We ran r2SCAN+rVV10 on Br5 Sn2 Tl1 [I4/mcm] and found that its magnetic moment is 0.00 μB per atom.

When Ag6 Au1 Sn1 [Pmm2] is calculated with r2SCAN+rVV10, the shear modulus μ is 29 GPa and the Young's modulus (Y) is 80 GPa.

When orthorhombic NaTaO3 [Pnma] is calculated with r2SCAN, the magnetic moment is 0.00 μB per atom.

When C1 Ca1 F1 K1 O3 [P-6m2] is calculated with r2SCAN, the shear modulus μ is 31 GPa and the Young's modulus (Y) is 80 GPa.